{"compound": "bare Mo(110) substrate", "system": "ordered monolayer of the thiol C11H25NS (R-SH → RS* + ½ H2, R = 11-aminoundecyl), 4.77 molecules per nm², 1 per cell", "method": "optB88-vdW on rev-vdW-DF2 geometries", "remark": "not checked against measurements", "energy change per molecule on reaction of the gas with the uncoated surface (negative if energy is released) [eV]": -3.74}
{"compound": "NbP", "space_group": "I41md", "system": "free-standing 1.09 nm thick (112) film, 10 atomic layers, unlike faces with the top one Nb-terminated, with 3.4 O atoms/nm² adsorbed in an ordered layer on the top face", "method": "PBEsol on rescaled r2SCAN geometries", "remark": "this method missed its lab check on elements' work functions", "electron work function W, mean of the top and bottom sides [eV]": 4.66}
{"compound": "monoclinic zirconium dioxide", "space_group": "#14", "system": "Se_O, charge -1, spin 1/2, on the O site with 3 Zr at a mean 2.09 Å, about C1 symmetry, nucleus: Zr with 7 O at 2.06 to 2.29 Å, 3.13 Å from the atom with the most spin", "method": "hybrid DFT (HSE06)", "remark": "hardly checked against measurements for such a metal; the orbital term is left out, and may be large; the isotropic part lacks core polarization", "Zr-91 spin-dipolar hyperfine constant A_dip (A∥ = A_iso + 2A_dip) [MHz]": -6.47}
{"compound": "bare α-quartz SiO2(0001) closed by siloxane bridges", "system": "etch step (*O)3SiF + HF(g) + H2O(g) → (*O)2SiF2 + *OH + H2O(g) (HF breaking the Si-O back bond, with H2O as the proton's relay; once the site has reacted with 1 HF), 1.44 nm² cell", "method": "RPBE//r2SCAN+rVV10", "remark": "not checked against measurements", "co-adsorption energy of the two reactant molecules (negative if bound) [eV]": -0.29, "E_rxn (non-interacting products minus non-interacting reactants) [eV]": 0.44, "E(separated products) − E(separated reactants) at the best site found [eV]": -0.07, "final-state energy relative to the separated reactants (products still adsorbed) [eV]": 0.32}
{"compound": "O dangling bond (backed by one Si) with added H near the interface of SiO2 on Si(111)", "system": "4.2 Å into the amorphous SiO2 from interface 1", "method": "DFT (r2SCAN)", "remark": "one site in one model; the defect moves or rebonds away from this site; its rebonding leaves an atom further out short of a bond; a lower structure may be missing; the same calculation in HSE06 missed its lab check", "detachment energy of hydrogen as a free atom, with the charge state staying at 0 [eV]": 2.64, "H detachment energy to a free atom (electron chemical potential at Si midgap, positive if bound) [eV]": 2.64, "dissociation energy to release a free H atom with the Fermi level at the CBM of Si (positive if bound) [eV]": 2.64}
{"compound": "surface dissociation step CH3OH* + * → CH2OH* + H* on Al/Ru-terminated RuAl(110)", "method": "RPBE//rev-vdW-DF2", "remark": "not checked against measurements", "ΔE_rxn (species adsorbed separately) [eV]": 0.10}
{"compound": "chlorinated α-Al2O3(0001) (5.1 nm⁻² terminal Cl, 5.1 nm⁻² bridging OH)", "system": "reaction O-H* + SiCl4 → O-SiCl3* + HCl (first ligand exchange), 1.37 nm² cell", "method": "transition-state theory on rev-vdW-DF2//r2SCAN+rVV10", "remark": "r2SCAN+rVV10 missed its lab check on barriers", "base-10 logarithm of the forward reaction rate (s⁻¹ per vacant site) for the gaseous reactant at 1 Torr and 100 °C": -35.4, "base-10 logarithm of the forward reaction rate (s⁻¹ per vacant site) for the gaseous reactant at 1 Torr and 200 °C": -27.8, "base-10 logarithm of the forward reaction rate (s⁻¹ per vacant site) for the gaseous reactant at 1 Torr and 300 °C": -22.8, "base-10 logarithm of the forward reaction rate (s⁻¹ per vacant site) for the gaseous reactant at 1 Torr and 400 °C": -19.3, "log10 of the first-order rate constant in s⁻¹ for barrier crossing from the adsorbed state at 100 °C": -26.9, "log10 of the first-order rate constant in s⁻¹ for barrier crossing from the adsorbed state at 200 °C": -18.9}
{"compound": "wurtzite AlN", "space_group": "P63mc", "system": "Ti on Al's site next to Zr on Al's site, charge -1, spin 1/2, about Cs symmetry, nucleus: Ti with 4 N at 2.01 to 2.09 Å, part of the defect, 2.66 Å from the atom with the most spin", "method": "PBEsol on HSE06 geometries", "remark": "transition-metal guests' couplings missed their lab check; the ground state is unsure", "isotropic hyperfine parameter a for ⁴⁷Ti [MHz]": 1.29, "dipolar hyperfine constant T for ⁴⁷Ti (A∥ = a_iso + 2T) [MHz]": -5.49}
{"compound": "zirconium mononitride", "space_group": "#225", "system": "in shear on (110) along [001], other stresses relaxed", "method": "RPBE", "remark": "not checked against measurements; in r2SCAN an instability sets in before the peak", "engineering shear strain at peak shear stress [%]": 40.2}
{"compound": "gaseous PMe2Ph", "system": "name: dimethyl(phenyl)phosphine", "method": "G0W0@ωB97X-D3(BJ)//ωB97X-D3(BJ)", "binding energy of the occupied level numbered 13 from the HOMO, degenerate sets counted once [eV]": 16.9, "binding energy of the occupied level numbered 14 from the HOMO, degenerate sets counted once [eV]": 17.9, "binding energy of the occupied level numbered 15 from the HOMO, degenerate sets counted once [eV]": 19.7}
{"compound": "V_O defect in the interface region of a-SiO2 on a-InGaZnO4", "system": "0.8 Å into the amorphous InGaZnO4 from interface 1", "method": "DFT (r2SCAN)", "remark": "one site in one model; one charge is only metastable; the glass itself may hold the carrier; includes a wider rearrangement of the stack; an unsure charge correction; a lower structure may be missing; the same calculation in HSE06 missed its lab check", "(+2/0) charge transition level above the VBM of amorphous InGaZnO4 [eV]": 2.26}
{"compound": "In2O3 with an amorphous structure", "system": "In atom (bonded to 6 O; 2.62 Å from the defect) at interstitial H (charge -1; as H on metal; nearest metals In at 1.7 Å, In at 2.2 Å, In at 2.6 Å, In at 2.8 Å and In at 2.9 Å)", "method": "DFT (r2SCAN)", "remark": "not checked against measurements; a learned potential made the glass; usually not the lowest form at this charge; without the cell's charged background, about 0.2 eV higher per unit of positive charge; with the core hole its sign may differ", "initial-state In 1s binding energy relative to the average for indium in the defect-free film [eV]": 0.09, "In 1s binding energy shift in the initial-state approximation, relative to the same atom without the defect [eV]": -0.10}